Simulation summary

With DFT (PBE), we obtain for Ge2BiAsTe5 (P3m1) (P3m1 site ordering, fraction of unlike pairs = 30%) (remark: doubtful: it includes the strain energy of another functional's geometry) an energy relative to the P3m1 order with 20% unlike pairs of 5.064 meV/atom.
With HSE03, we obtain for RuNiSi2 (P21) (biaxially strained by -0.8% in the (100) plane) a calculated band gap of 0.0 eV.
With PBE0, we obtain for Cs2PbSnBr6 (P4/mmm) (under uniaxial strain of +1.2% in the [100] direction) a calculated band gap of 2.4 eV.
With PBEsol+D3(BJ), we obtain for InGa3TeSe3 (P3m1) (+3.6% shear strain between [1-100] and [11-20]) a calculated band gap of 0.2 eV.